AuInTe4 (C2/m), +3% biaxial strain in the (001) plane, other dimensions held
functional: HSE06
density of states within about 0.2 eV of the Fermi energy: 0.112 states/eV per atom
strain energy per atom: 12.52 meV/atom
⟨σ$_{∥}$⟩ (tension positive): 1.960 GPa

InAl$_{2}$GaBAs$_{5}$ (Cm, monoclinic)
functional: MACE-MPA-0 (machine-learned potential)
frequency of the lowest Γ-point optical mode (negative values denote imaginary frequencies): 50.39 cm-1

TeSeO$_{6}$ (R$\bar{3}$, rhombohedral), -1.2% uniaxial strain along [0001]
functional: r2SCAN
strain energy per atom: 1.230 meV/atom
uniaxial stress (tension positive): -3.104 GPa

half-Heusler YPdSb (F$\bar{4}$3m, cubic), -3.6% biaxial strain in the (001) plane
functional: r2SCAN
crystal density: 7.694 g/cc
mean distance to the closest neighbouring atom: 2.815 Å
shortest bond length from Pd to its first coordination sphere: 2.815 Å
largest Pd–ligand distance in the first coordination shell: 2.815 Å
strain component in the direction normal to (001): 3.520 %